Simulation summary

Formula  Symmetry  Case  Theory  Result  measured
orthorhombic Ba₂AuCd₅  Cmcm  -  r2SCAN, with independent particles  film's extinction coefficient k at 248 nm 1.79; film's refractive index n at 248 nm 1.05  -
monoclinic ScCrVSe₄  Cm  -  r2SCAN  shear modulus 41 GPa; Young's modulus 102 GPa  -
triclinic CuZnW₂O₈  P1  start: r²SCAN  DFT (r2SCAN)  band gap of the r2SCAN run from which G0W0 starts 1.21 eV  -
antiperovskite lithium oxide chloride  -  -  HSE06  theoretical band gap 6.4 eV  -
rhombohedral Ba₃SrZn₂W₂O₁₂  R3m  -  HSE06  energy of formation -2.5 eV per atom  -
orthorhombic ScInSe₃  Cmc2₁  -  HSE06+D3  theoretical band gap 1.9 eV  -
Zr6N5  C2/m  -  isotropic Eliashberg theory in r2SCAN  superconducting temperature by isotropic Eliashberg theory 4.7 K  -
trigonal SrAl₂H₂  P-3m1  -  r2SCAN  energy of formation -0.4 eV per atom  -
orthorhombic In₂VO₅  Pnma  -  r2SCAN+U, with HSE06's ε∞  static permittivity 18  -
triclinic Sc₂Zr₅O₁₃  P1  -  r2SCAN  density 5.46 g/cm³; energy above competing phases 37 meV/atom; cohesive energy 7.41 eV/atom  Sc2Zr5O13 (R-3): density = 5420 kg/m³, or 5.42 g/cm³
tetragonal MgCdSe₂  P-4m2  -  Boltzmann equation in r2SCAN  share of the lattice thermal conductivity that is tunnelling between modes at 300 K by the Boltzmann equation in r2SCAN 0.78 %; ratio of the best direction's lattice thermal conductivity to the worst's at 300 K by the Boltzmann equation in r2SCAN 1.21; lattice thermal conductivity in its worst direction at 300 K by the Boltzmann equation in r2SCAN 6.66 W/(m K); mean width of the phonons, as a share of their frequency, at 300 K by the Boltzmann equation in r2SCAN 1.11 %; mean lattice thermal conductivity in r2SCAN at 300 K 7.6 W/(m K)  -
tetragonal Na₂MgSnS₄  I-4  temperature: 300, mass of: Mg, mass: 112.0  Boltzmann equation in the hybrid HSE06, with Mg's mass set to 112  mean lattice thermal conductivity at 300 K by the Boltzmann equation in HSE06, with one element's mass changed 2.31 W/(m K); lattice thermal conductivity in its best direction at 300 K by the Boltzmann equation in HSE06, with one element's mass changed 2.35 W/(m K); lattice thermal conductivity in its worst direction at 300 K by the Boltzmann equation in HSE06, with one element's mass changed 2.24 W/(m K); ratio of the best direction's lattice thermal conductivity to the worst's at 300 K by the Boltzmann equation in HSE06, with one element's mass changed 1.05; mean lattice thermal conductivity with one isotope of each element at 300 K by the Boltzmann equation in HSE06, with one element's mass changed 2.33 W/(m K); mean width of the phonons, as a share of their frequency, at 300 K by the Boltzmann equation in HSE06, with one element's mass changed 3.37 %  -
MgHfF6  Fm-3m  -  r2SCAN  energy of formation -4.0 eV per atom  -
trigonal BiCuP₂Se₆  P-31c  -  r2SCAN+rVV10  net moment 0.0 μB per atom  -
monoclinic Zn₂Ge₂AsP₃  C2  (11-1) face  r2SCAN  surface energy 0.8 J/m²  -
orthorhombic VMnGa₅  Cmmm  (110) face  r2SCAN  surface energy 1.1 J/m²  -